DFT results

r²SCAN on r²SCAN+rVV10 geometries predicts that an Al atom (in C2H5Al; bonded to 2 C, and to 3 Ta of the surface) of reacted AlMe2Cl (split into C2H5Al (on Ta), H (on Ta) and Cl (on Ta)) on pristine Ta(110) (coverage 0.81 per nm²) (remark: other products may be lower) has a ground-state q_Bader(Al) of 1.21 e, a Bader charge of Al with the core hole (hole charge included) of 0.56 e and an adsorbate Bader electron gain in the core-hole state (overstates charge transfer) of 1.33. r²SCAN on r²SCAN+rVV10 geometries gives an Al atom (bonded to 3 C, and to F of the surface) of intact adsorbed AlMe3 on F/AlN(0001) at θ = 0.75 F per surface Al (coverage 1.00 per nm²) (remark: the slab has an unscreened polarization field; a bond of the surface opens) a ground-state q_Bader(Al) of 2.37 e, a Bader charge of Al with the core hole (hole charge included) of 2.52 e and an adsorbate Bader electron gain in the core-hole state (overstates charge transfer) of 0.21. r²SCAN on r²SCAN+rVV10 geometries gives a surface Al atom (bonded to 3 O, and to F of the adsorbate; 0.4 Å above the adsorbate-free surface's top heavy atom) beside intact adsorbed SiF2 on bare, unpassivated (0001) surface of the α polymorph of Al2O3 (coverage 0.73 per nm²) (remark: partly dissociated, with a bond stretched by over 18%; at best metastable, as a reacted form is lower) a ground-state q_Bader(Al) of 2.48 e and a Bader charge of Al with the core hole (hole charge included) of 2.97 e. r2SCAN meta-GGA gives the (Al_Ga–Zr_Ga) defect complex in monoclinic Ga2O3 (charge +1, on the Ga site with 6 O at 1.94 to 2.07 Å, atom: Al with 6 O at 1.86 to 2.03 Å, part of the defect) an Al Bader charge q (ground state) of 2.53 e. r²SCAN on r²SCAN+rVV10 geometries predicts that an Al atom (bonded to 2 C, and to F of the surface) of intact adsorbed AlEt3 on fluorinated monoclinic HfO2(-111) surface (18.3 F/nm²) (coverage 0.76 per nm²) (remark: the surface is metastable, as it has a lower form; partly dissociated, with a bond stretched by over 18%; a bond of the surface opens) has a ground-state q_Bader(Al) of 2.29 e, a Bader charge of Al with the core hole (hole charge included) of 2.28 e and an adsorbate Bader electron gain in the core-hole state (overstates charge transfer) of 0.20. r²SCAN on r²SCAN+rVV10 geometries gives an Al atom (bonded to 3 C, and to O of the surface) of intact adsorbed AlMe3 on 4H-SiC(0001) surface whose top silicon atoms each carry one chemisorbed OH (coverage 1.02 per nm²) (remark: an idealized termination) a ground-state q_Bader(Al) of 2.31 e, a Bader charge of Al with the core hole (hole charge included) of 2.38 e and an adsorbate Bader electron gain in the core-hole state (overstates charge transfer) of 0.14. r²SCAN on r²SCAN+rVV10 geometries gives an Al atom (bonded to 3 Cl, and to F of the surface) of intact adsorbed AlCl3 on β-Si3N4(0001) surface with 6.0 F and 6.0 NH per nm² (coverage 0.67 per nm²) a ground-state q_Bader(Al) of 2.41 e, a Bader charge of Al with the core hole (hole charge included) of 2.64 e and an adsorbate Bader electron gain in the core-hole state (overstates charge transfer) of 0.10. r²SCAN on r²SCAN+rVV10 geometries predicts that an Al atom (bonded to O and 2 C, and to Ge of the surface) of intact adsorbed AlMe2(OiPr) on bare Ge(100) in the p(2×2) buckled-dimer reconstruction (coverage 0.78 per nm²) has a ground-state q_Bader(Al) of 2.26 e, a Bader charge of Al with the core hole (hole charge included) of 2.02 e and an adsorbate Bader electron gain in the core-hole state (overstates charge transfer) of 0.69. r²SCAN on r²SCAN+rVV10 geometries gives an Al atom (in AlCl2; bonded to 2 Cl, and to 3 O of the surface) of the adsorbed product of the step O-H* + AlCl3 → O-AlCl2* + HCl on monoclinic ZrO2(001) hydroxylated to 7.5 bridged OH groups/nm² (coverage 0.93 per nm²) (remark: the product may have lower forms) a ground-state q_Bader(Al) of 2.46 e, a Bader charge of Al with the core hole (hole charge included) of 2.78 e and an adsorbate Bader electron gain in the core-hole state (overstates charge transfer) of 0.35. r²SCAN on r²SCAN+rVV10 geometries gives an Al atom (in C2H5Al; bonded to C, and to 3 Pt of the surface) of reacted AlEt3 (split into C2H5Al (on Pt) and 2 × C2H5 (on Pt)) on pristine Pt(111) (coverage 0.94 per nm²) (remark: other products may be lower) a ground-state q_Bader(Al) of 2.10 e, a Bader charge of Al with the core hole (hole charge included) of 1.55 e and an adsorbate Bader electron gain in the core-hole state (overstates charge transfer) of 1.40. r²SCAN on r²SCAN+rVV10 geometries predicts that a surface Al atom (bonded to 9 Al, and to Si of the adsorbate; 0.3 Å above the adsorbate-free surface's top heavy atom) beside intact adsorbed SiH2I2 on bare Al(111) (coverage 0.91 per nm²) has a ground-state q_Bader(Al) of 0.58 e and a Bader charge of Al with the core hole (hole charge included) of -0.95 e. r2SCAN meta-GGA gives an added Al atom (bonded to 4 O at 1.72 to 1.83 Å; 3.0 Å into the amorphous SiO2 from the electrode's outer plane) at Al on Si's site (3.0 Å into the amorphous SiO2 from the electrode's outer plane) in a stack of amorphous SiO2 between W(110) electrodes with 1.8 more O per nm² (remark: one small model of the interface; the stack has a lower, rebuilt form; includes a wider rearrangement of the stack) a q_Bader(Al) in the ground state of 2.59 e and an electron accumulation on the atom upon its core ionization, counted over bands within approx. 1 eV of the Fermi level of 0.04. r2SCAN meta-GGA gives aluminum interstitial in amorphous GeSe (charge +1, mean over cells' lowest sites) (remark: a learned potential made the glass) a net atomic charge of Al from Bader analysis of 2.19 e and a total spin moment of the cell of 0.0 μB. r2SCAN meta-GGA predicts that an Al atom (bonded to 3 O at 1.74 to 2.04 Å and 1 N at 1.89 Å; 2.0 Å into the amorphous Al2O3 from the electrode's outer plane) in a stack of TaN(001)/a-Al2O3/TaN(001) stack (remark: one small model of the interface; the stack has a lower, rebuilt form) has a q_Bader(Al) in the ground state of 2.49 e and an electron accumulation on the atom upon its core ionization, counted over bands within approx. 1 eV of the Fermi level of 0.04.